{"compound": "Be2Si2As3P", "space_group": "C2, No. 5", "method": "DFT-r2SCAN", "rms vibrational amplitude of As in the a direction at 298 K [Å]": 0.072, "square root of the b-axis mean-square displacement of As at 298 K [Å]": 0.073, "√⟨u_c²⟩ of As at 298 K [Å]": 0.072, "rms vibrational amplitude of P in the a direction at 298 K [Å]": 0.072, "square root of the b-axis mean-square displacement of P at 298 K [Å]": 0.073, "√⟨u_c²⟩ of P at 298 K [Å]": 0.073}
{"compound": "ScYGe2O7", "space_group": "C2, No. 5", "method": "DFT-r2SCAN", "rms vibrational amplitude of Y in the a direction at 298 K [Å]": 0.070, "square root of the b-axis mean-square displacement of Y at 298 K [Å]": 0.073, "√⟨u_c²⟩ of Y at 298 K [Å]": 0.096, "rms vibrational amplitude of Sc in the a direction at 298 K [Å]": 0.066, "square root of the b-axis mean-square displacement of Sc at 298 K [Å]": 0.070, "√⟨u_c²⟩ of Sc at 298 K [Å]": 0.072}
{"compound": "InYSe3", "space_group": "P3m1, No. 156", "method": "r²SCAN+rVV10", "√⟨u_c²⟩ of Y at 298 K [Å]": 0.126, "298 K rms displacement ⟨u_⊥c²⟩^(1/2) of yttrium atoms [Å]": 0.093, "√⟨u_c²⟩ of In at 298 K [Å]": 0.118, "298 K rms displacement ⟨u_⊥c²⟩^(1/2) of indium atoms [Å]": 0.114, "√⟨u_c²⟩ of Se at 298 K [Å]": 0.113, "298 K rms displacement ⟨u_⊥c²⟩^(1/2) of selenium atoms [Å]": 0.107}
{"compound": "HgZn2Te3", "space_group": "Cc", "method": "r²SCAN+rVV10", "rms vibrational amplitude of Hg in the a direction at 298 K [Å]": 0.162, "square root of the b-axis mean-square displacement of Hg at 298 K [Å]": 0.164, "√⟨u_c²⟩ of Hg at 298 K [Å]": 0.168, "rms vibrational amplitude of Zn in the a direction at 298 K [Å]": 0.132, "square root of the b-axis mean-square displacement of Zn at 298 K [Å]": 0.130, "√⟨u_c²⟩ of Zn at 298 K [Å]": 0.131}
{"compound": "As2SO6", "space_group": "P21212", "method": "r²SCAN+rVV10", "rms vibrational amplitude of O in the a direction at 298 K [Å]": 0.162, "square root of the b-axis mean-square displacement of O at 298 K [Å]": 0.134, "√⟨u_c²⟩ of O at 298 K [Å]": 0.169}
{"compound": "MnZnSe2", "space_group": "P3m1, No. 156", "method": "DFT-r2SCAN", "√⟨u_c²⟩ of Zn at 298 K [Å]": 0.123, "298 K rms displacement ⟨u_⊥c²⟩^(1/2) of zinc atoms [Å]": 0.118, "√⟨u_c²⟩ of Mn at 298 K [Å]": 0.117, "298 K rms displacement ⟨u_⊥c²⟩^(1/2) of manganese atoms [Å]": 0.128, "√⟨u_c²⟩ of Se at 298 K [Å]": 0.106, "298 K rms displacement ⟨u_⊥c²⟩^(1/2) of selenium atoms [Å]": 0.110}
{"compound": "CaVF6", "space_group": "P-1", "method": "r²SCAN+U", "rms vibrational amplitude of Ca in the a direction at 298 K [Å]": 0.142, "square root of the b-axis mean-square displacement of Ca at 298 K [Å]": 0.138, "√⟨u_c²⟩ of Ca at 298 K [Å]": 0.126, "rms vibrational amplitude of V in the a direction at 298 K [Å]": 0.125, "square root of the b-axis mean-square displacement of V at 298 K [Å]": 0.124, "√⟨u_c²⟩ of V at 298 K [Å]": 0.113}
{"compound": "Cu2BiAgF8", "space_group": "I422, No. 97", "method": "DFT-r2SCAN", "√⟨u_c²⟩ of F at 298 K [Å]": 0.156, "298 K rms displacement ⟨u_⊥c²⟩^(1/2) of fluorine atoms [Å]": 0.140}
{"compound": "RuSrTeO6", "space_group": "P312, No. 149", "method": "DFT-r2SCAN", "√⟨u_c²⟩ of Sr at 298 K [Å]": 0.077, "298 K rms displacement ⟨u_⊥c²⟩^(1/2) of strontium atoms [Å]": 0.094, "√⟨u_c²⟩ of Ru at 298 K [Å]": 0.077, "298 K rms displacement ⟨u_⊥c²⟩^(1/2) of ruthenium atoms [Å]": 0.066, "√⟨u_c²⟩ of Te at 298 K [Å]": 0.082, "298 K rms displacement ⟨u_⊥c²⟩^(1/2) of tellurium atoms [Å]": 0.062}
{"compound": "SnZnCu2Te2Se2", "space_group": "C2, No. 5", "method": "r²SCAN+rVV10", "rms vibrational amplitude of Se in the a direction at 298 K [Å]": 0.103, "square root of the b-axis mean-square displacement of Se at 298 K [Å]": 0.106, "√⟨u_c²⟩ of Se at 298 K [Å]": 0.106}
{"compound": "AlCuGeS4", "space_group": "I-4, No. 82", "method": "DFT-r2SCAN", "√⟨u_c²⟩ of S at 298 K [Å]": 0.098, "298 K rms displacement ⟨u_⊥c²⟩^(1/2) of sulfur atoms [Å]": 0.094}
{"compound": "Zn2LaPN4", "space_group": "I-42m, No. 121", "method": "DFT-r2SCAN", "√⟨u_c²⟩ of La at 298 K [Å]": 0.076, "298 K rms displacement ⟨u_⊥c²⟩^(1/2) of lanthanum atoms [Å]": 0.065, "√⟨u_c²⟩ of Zn at 298 K [Å]": 0.082, "298 K rms displacement ⟨u_⊥c²⟩^(1/2) of zinc atoms [Å]": 0.069, "√⟨u_c²⟩ of P at 298 K [Å]": 0.059, "298 K rms displacement ⟨u_⊥c²⟩^(1/2) of phosphorus atoms [Å]": 0.052}